First-principles data

Crystal & Space group & System & Method & Remark & Result & measured \\
\hline
B1 CsCl & - & - & GLLB-SC & - & calculated E_g^dir 9.522 eV & CsCl (Pm-3m): band gap 8.3 eV \\
LaYO₃ & P3m1, trigonal & -2.25% strain along [11̄00], no Poisson relaxation & RPBE & doubtful: the k-points may have missed a band edge, or a crossing of bands & calculated band gap 4.2 eV & - \\
Cu₂InGaSe₄ & I4̄, tetragonal & +3% equibiaxial strain in (100) & DFT (PBE) & - & strain energy 7.796 meV atom⁻¹; mean in-plane stress (negative in compression) 1.653 GPa & - \\
CaZn₃O₄ & Pm, monoclinic & - & MACE-MPA-0 (machine-learned potential) & without LO-TO splitting & top zone-centre optical mode 516 1/cm & - \\